crystal  system  method  remark  P_min (q = -1, EF at VBM), lowest principal value of the elastic dipole tensor Pij (P > 0 for expansion) [eV]  median eigenvalue of Pij for q = -1 and EF = Ev (positive = lattice expansion) [eV]  largest principal value of the elastic dipole tensor in charge state -1 with the Fermi level at the VBM (positive for lattice expansion) [eV]
theta-aluminium oxide  pair made of an Al monovacancy and F on the O site (V(Al)–F(O)), lowest-energy structure taken separately for each charge  DFT-r2SCAN  the supercell may bias an open shell's anisotropy; not checked against measurements  -14.6  -4.2  5.5